DFT results

The band of the antisymmetric Si-O stretch of O bonded to two Si (one mode per cell) at the reacting site after the step O-H* + SiH2I2 → O-SiH2I* + HI on amorphous SiO2 with 4.1 OH per nm² (1.5 nm² cell) was studied in PBEsol (remark: one small patch, and a learned potential made the glass; the product may have lower forms), where its mean length of the bonds involved in the stretch equals 1.624 Å.